First-principles data

amorphous InGaZnO4 of low density (5.24 g/cm³), Zn atom (bonded to 4 O; 3.19 Å from the defect) at interstitial H (charge -1; as H on metal; nearest metals In at 1.8 Å, In at 2.8 Å, Ga at 3.0 Å, Zn at 3.2 Å and In at 3.3 Å) by r²SCAN (remark: not checked against measurements; a learned potential made the glass; usually not the lowest form at this charge; includes a lasting rearrangement of the glass; without the cell's charged background, about 0.2 eV higher per unit of positive charge; with the core hole its sign may differ) → Zn 1s binding energy shift without final-state effects, relative to the Zn average in the defect-free film 0.15 eV, initial-state chemical shift of the Zn 1s XPS binding energy from the same atom's defect-free value 0.11 eV
amorphous Ga-Zn-O with Ga:Zn = 1:5, Zn atom (bonded to 4 O; 3.44 Å from the defect) at interstitial H (charge -1; as H on metal; nearest metals Zn at 1.6 Å, Zn at 1.7 Å, Zn at 3.2 Å, Zn at 3.2 Å and Zn at 3.2 Å) by r²SCAN (remark: not checked against measurements; a learned potential made the glass; usually not the lowest form at this charge; without the cell's charged background, about 0.2 eV higher per unit of positive charge; with the core hole its sign may differ) → Zn 1s binding energy shift without final-state effects, relative to the Zn average in the defect-free film -0.52 eV, initial-state chemical shift of the Zn 1s XPS binding energy from the same atom's defect-free value -0.23 eV